AsGe2Ti6 (space group P-62m) by r2SCAN meta-GGA → number of 4s electrons per arsenic atom in filled states 1.5, barycentre of the filled part of the As 4s band referenced to the Fermi energy -12.40 eV, number of 4p electrons per arsenic atom in filled states 3.8, barycentre of the filled part of the As 4p band referenced to the Fermi energy -4.50 eV
Cd2STe (space group P-4m2) by r²SCAN+rVV10 → number of 4d electrons per cadmium atom in filled states 10, cadmium 4d band centre (filled states only, valence band top at zero) -8.17 eV, number of 5s electrons per tellurium atom in filled states 1.9, tellurium 5s band centre (filled states only, valence band top at zero) -10.66 eV, number of 5p electrons per tellurium atom in filled states 5.1, tellurium 5p band centre (filled states only, valence band top at zero) -1.83 eV
cubic Rb2TiF6 (space group Fm-3m) by r2SCAN meta-GGA → number of 4p electrons per rubidium atom in filled states 6.0, rubidium 4p band centre (filled states only, valence band top at zero) -6.30 eV, number of 3d electrons per titanium atom in filled states 1.8, titanium 3d band centre (filled states only, valence band top at zero) -2.21 eV, number of 2p electrons per fluorine atom in filled states 5.6, fluorine 2p band centre (filled states only, valence band top at zero) -1.06 eV
AlNiPd2 (space group I4/mmm) by r2SCAN meta-GGA → number of 4d electrons per palladium atom in filled states 9.4, barycentre of the filled part of the Pd 4d band referenced to the Fermi energy -3.58 eV, number of 3d electrons per nickel atom in filled states 8.9, barycentre of the filled part of the Ni 3d band referenced to the Fermi energy -1.39 eV, number of 3p electrons per aluminum atom in filled states 2.2, barycentre of the filled part of the Al 3p band referenced to the Fermi energy -3.98 eV
Li2Rh2P (space group P4/mbm) by r2SCAN meta-GGA → number of 4d electrons per rhodium atom in filled states 8.4, barycentre of the filled part of the Rh 4d band referenced to the Fermi energy -2.94 eV, number of 3p electrons per phosphorus atom in filled states 3.5, barycentre of the filled part of the P 3p band referenced to the Fermi energy -5.13 eV
C16H6CuN8 (space group P-1) by r²SCAN+rVV10 → number of 1s electrons per hydrogen atom in filled states 0.6, barycentre of the filled part of the H 1s band referenced to the Fermi energy -6.23 eV
RuSi2Ta2 (space group P4/mbm) by r2SCAN meta-GGA → number of 5d electrons per tantalum atom in filled states 4.1, barycentre of the filled part of the Ta 5d band referenced to the Fermi energy -3.01 eV, number of 4d electrons per ruthenium atom in filled states 7.5, barycentre of the filled part of the Ru 4d band referenced to the Fermi energy -3.19 eV, number of 3p electrons per silicon atom in filled states 2.8, barycentre of the filled part of the Si 3p band referenced to the Fermi energy -4.67 eV
AlCd2NaSe4 (space group I-42m) by r²SCAN+rVV10 → number of 4d electrons per cadmium atom in filled states 10, cadmium 4d band centre (filled states only, valence band top at zero) -7.66 eV, number of 3p electrons per aluminum atom in filled states 1.7, number of 4p electrons per selenium atom in filled states 5.0, selenium 4p band centre (filled states only, valence band top at zero) -1.71 eV
BaInNdO4 (space group P21/c) by r2SCAN meta-GGA → number of 5p electrons per barium atom in filled states 5.9, barium 5p band centre (filled states only, valence band top at zero) -10.76 eV, number of 5d electrons per neodymium atom in filled states 1.3, neodymium 5d band centre (filled states only, valence band top at zero) -2.11 eV, number of 5s electrons per indium atom in filled states 0.5, indium 5s band centre (filled states only, valence band top at zero) -4.80 eV
Au3Ga2Rb (space group Pnma) by r2SCAN meta-GGA → number of 4p electrons per gallium atom in filled states 2.5, barycentre of the filled part of the Ga 4p band referenced to the Fermi energy -3.78 eV
CuN4O10 (space group P21/m) by r²SCAN+U+rVV10 → number of 3d electrons per copper atom in filled states 9.2, copper 3d band centre (filled states only, valence band top at zero) -3.27 eV, number of 2p electrons per nitrogen atom in filled states 1.9, nitrogen 2p band centre (filled states only, valence band top at zero) -8.00 eV, number of 2p electrons per oxygen atom in filled states 4.3, oxygen 2p band centre (filled states only, valence band top at zero) -3.72 eV
Cu5GaZr6 (space group Immm) by r2SCAN meta-GGA → number of 4p electrons per gallium atom in filled states 2.6, barycentre of the filled part of the Ga 4p band referenced to the Fermi energy -2.51 eV
TbTl (space group Pm-3m) by r2SCAN meta-GGA → number of 5d electrons per terbium atom in filled states 2.1, barycentre of the filled part of the Tb 5d band referenced to the Fermi energy -2.07 eV, number of 6s electrons per thallium atom in filled states 1.3, barycentre of the filled part of the Tl 6s band referenced to the Fermi energy -7.05 eV, number of 6p electrons per thallium atom in filled states 2.1, barycentre of the filled part of the Tl 6p band referenced to the Fermi energy -2.05 eV
Au5Mg2Zn (space group Pbam) by r2SCAN meta-GGA → number of 5d electrons per gold atom in filled states 9.8, barycentre of the filled part of the Au 5d band referenced to the Fermi energy -4.94 eV, number of 3d electrons per zinc atom in filled states 10, barycentre of the filled part of the Zn 3d band referenced to the Fermi energy -7.78 eV
As4Ni2Pd2Ti2Zr (space group Pm) by r2SCAN meta-GGA → number of 4d electrons per zirconium atom in filled states 3.2, barycentre of the filled part of the Zr 4d band referenced to the Fermi energy -3.10 eV, number of 3d electrons per titanium atom in filled states 2.9, barycentre of the filled part of the Ti 3d band referenced to the Fermi energy -2.26 eV, number of 3d electrons per nickel atom in filled states 8.9, barycentre of the filled part of the Ni 3d band referenced to the Fermi energy -2.40 eV
GaTaO4 (space group Cmmm) by r2SCAN meta-GGA → number of 2p electrons per oxygen atom in filled states 4.9, oxygen 2p band centre (filled states only, valence band top at zero) -2.80 eV
Cu2GeLa2Sn (space group P-6m2) by r2SCAN meta-GGA → number of 4p electrons per germanium atom in filled states 3.3, barycentre of the filled part of the Ge 4p band referenced to the Fermi energy -2.24 eV
GeHfV (space group I4/mmm) by r2SCAN meta-GGA → number of 5d electrons per hafnium atom in filled states 3.2, barycentre of the filled part of the Hf 5d band referenced to the Fermi energy -2.14 eV, number of 3d electrons per vanadium atom in filled states 3.9, barycentre of the filled part of the V 3d band referenced to the Fermi energy -1.57 eV, number of 4s electrons per germanium atom in filled states 1.3, barycentre of the filled part of the Ge 4s band referenced to the Fermi energy -9.38 eV
BaCu3O12Pd4 (space group Im-3) by r²SCAN+U → number of 5p electrons per barium atom in filled states 5.9, barycentre of the filled part of the Ba 5p band referenced to the Fermi energy -10.23 eV, number of 3d electrons per copper atom in filled states 9.2, barycentre of the filled part of the Cu 3d band referenced to the Fermi energy -3.60 eV, number of 4d electrons per palladium atom in filled states 7.9, barycentre of the filled part of the Pd 4d band referenced to the Fermi energy -4.08 eV
ZnPuCl6 (space group P-31m) by r²SCAN+rVV10 → number of 3d electrons per zinc atom in filled states 10, zinc 3d band centre (filled states only, valence band top at zero) -5.46 eV, number of 6d electrons per plutonium atom in filled states 2.2, number of 5f electrons per plutonium atom in filled states 4.9, plutonium 5f band centre (filled states only, valence band top at zero) -1.14 eV, number of 3p electrons per chlorine atom in filled states 5.3
AcHSe (space group P63/mmc) by r2SCAN meta-GGA → number of 6d electrons per actinium atom in filled states 1.8, number of 5f electrons per actinium atom in filled states 0.4, actinium 5f band centre (filled states only, valence band top at zero) -1.30 eV, number of 1s electrons per hydrogen atom in filled states 1.1, hydrogen 1s band centre (filled states only, valence band top at zero) -1.29 eV, number of 4p electrons per selenium atom in filled states 4.5
Au2La6S (space group P21/c) by r2SCAN meta-GGA → number of 5d electrons per lanthanum atom in filled states 2.2, barycentre of the filled part of the La 5d band referenced to the Fermi energy -1.54 eV, number of 4f electrons per lanthanum atom in filled states 0.1, barycentre of the filled part of the La 4f band referenced to the Fermi energy -1.77 eV, number of 5d electrons per gold atom in filled states 9.5, barycentre of the filled part of the Au 5d band referenced to the Fermi energy -5.04 eV
Pt5Zn2Sn (space group Pbam) by r2SCAN meta-GGA → number of 5d electrons per platinum atom in filled states 9.2, barycentre of the filled part of the Pt 5d band referenced to the Fermi energy -3.33 eV, number of 3d electrons per zinc atom in filled states 10, barycentre of the filled part of the Zn 3d band referenced to the Fermi energy -7.33 eV, number of 5s electrons per tin atom in filled states 1.4, barycentre of the filled part of the Sn 5s band referenced to the Fermi energy -8.86 eV
Mo3Ta5 (space group C2/m) by r2SCAN meta-GGA → number of 5d electrons per tantalum atom in filled states 3.9, barycentre of the filled part of the Ta 5d band referenced to the Fermi energy -1.99 eV, number of 4d electrons per molybdenum atom in filled states 5.3, barycentre of the filled part of the Mo 4d band referenced to the Fermi energy -2.06 eV